Computed values

With DFT-r2SCAN, we obtain for L12 ScAl3 a DOS near EF (about ±0.2 eV) of 0.296 states/eV per atom and a mean magnitude of the group velocity on the Fermi surface of 7.933 10⁵ m/s. Calculations on a nanosheet of BiPTa2O4S4 (space group Cm, no. 8) (2 layers thick) with DFT-HSE06 yield a theoretical band-gap energy of 2.83 eV. With DFT-PBE, we obtain for Ge substituting for P in Cs2TiPS (space group P2/m) (1 in 5) a DOS near EF (about ±0.4 eV) of 0.607 states/eV per atom, a spin polarization near EF of 41.45 %, a net spin magnetic moment per cell of 6.013 μ_B and a largest local spin magnetic moment μ_spin of 0.976 μ_B. With DFT-PBEsol, we obtain for B substituting for Si (site 1 of 3) in Ge5Si3 (space group R3m) (1 in 12) a lattice constant a of 3.911 Å, a cell parameter along the c axis of 38.46 Å, a mean dopant–neighbour distance over the 4 closest atoms of 2.150 Å and a ΔV/V (per-atom volumes) of -2.622 %. Calculations on the neutral vacancy (VRe) (site 1 of 2) in Re (space group P63/mmc, no. 194) (supercell size: 36 atoms) with DFT (LDA) yield a DOS near EF (about ±0.4 eV) of 0.819 states/eV per atom. Calculations on the MnP-type CrP (100) surface (10.6-Å-thick slab) with DFT-r2SCAN (remark: doubtful) yield an electron work function of 4.97 eV. Calculations on Sn4Se5S3 (space group P1) with DFT-PBEsol yield a cell volume per atom of 29.4 A^3/atom. With DFT-PBE, we obtain for ordered Hf0.5Zr0.5O2 (space group P21/m, no. 11) an E_f of -3.41 eV/atom. Measurements on SiO2 (amorphous) find an electron affinity of 0.9 eV (300 K, approximate). Calculations on a (110)-oriented surface of stishovite (SiO2) (space group P42/mnm, no. 136) (8.9-Å-thick slab) with DFT-PBEsol yield an E_vac − E_CBM of 4.17 eV. With DFT-PBE, we obtain for the Cd5S2SeTe2 (11-20) surface (space group R3m, no. 160) (8.7-Å-thick slab) an E_vac − E_CBM of 3.89 eV. Experimentally, CuInS2 (I-42d) has an ionisation energy of 5.05 eV. Calculations on the CuInS2 (11-20) surface (space group P63/mmc, no. 194) (3.9-Å-thick slab) with DFT-PBE yield a valence band maximum below the vacuum level of 5.79 eV. Calculations on a (11-20) film of K2PtC2 (about 10 Å thick (on the ordered crystal's own axes), with Rb for the outermost K) with HSE06@PBE yield a valence band maximum below the vacuum level of 2.72 eV. Calculations on Ag4Pb2SiGeS8 (space group C2) with DFT-PBEsol yield a crystal density of 5.391 g cm⁻³, a mean NN distance of 2.320 Å, a lattice constant a of 7.405 Å, a lattice parameter b of 14.20 Å, a cell parameter along the c axis of 7.048 Å and a lattice parameter β (conventional cell) of 90.09 deg. With MS2, we obtain for the (110) surface of Na3Bi (space group Fm-3m) (8.1 Å film) (remark: doubtful: it includes the strain energy of another functional's geometry) an E_surf of 0.44 J/m2. With DFT-PBEsol, we obtain for a neutral O vacancy (5-fold site) in KNbO3 (space group Amm2) (30-atom cell, from the pure elements) (remark: doubtful: it includes the strain energy of another functional's geometry) a defect formation energy of 5.49 eV. Calculations on the Si2CGe (11-20) surface (space group P3m1, no. 156) (8.6-Å-thick slab) with DFT-PBEsol yield an E_vac − E_CBM of 4.50 eV.